Computed values

Task: estimate the rVV10 result for Cl3H3SSe2Zr3 (No. 8).
Answer: isotropic shear modulus μ (Hill approximation) 24.76 GPa, VRH-averaged elastic modulus E 62.57 GPa, highest Γ-point phonon frequency of the simulation cell 1287 cm-1, E_mix (ref. ZrSHCl and ZrSeHCl, both R3m) 0.352 meV atom⁻¹ and Hill-averaged Poisson ratio 0.263

Task: estimate the PET-OMat-S (machine-learned potential) result for Cd2SeTe3Zn2 (No. 156).
Answer: isotropic shear modulus μ (Hill approximation) 15.72 GPa, VRH-averaged elastic modulus E 41.57 GPa, stiffness matrix element C11 57.71 GPa, stiffness matrix element C12 29.68 GPa, stiffness matrix element C13 25.15 GPa and stiffness matrix element C33 77.46 GPa

Q: What does MACE-MPA-0 (machine-learned potential) give for CuPtZr4 (No. 65)?
A: The isotropic shear modulus μ (Hill approximation) is 54.57 GPa, the VRH-averaged elastic modulus E is 145.3 GPa, the Hill-averaged Poisson ratio is 0.331, the polycrystalline longitudinal sound velocity is 4.977 km/s, the transverse wave speed cT in a polycrystalline solid is 2.499 km/s and the Debye temperature (elastic) is 308.7 K.

Q: What does PET-OMat-S (machine-learned potential) give for Cu2Ga2MgY (No. 164)?
A: The isotropic shear modulus μ (Hill approximation) is 43.33 GPa, the VRH-averaged elastic modulus E is 109.5 GPa, the stiffness matrix element C11 is 156.6 GPa, the stiffness matrix element C12 is 59.53 GPa, the stiffness matrix element C13 is 43.85 GPa and the stiffness matrix element C33 is 104.5 GPa.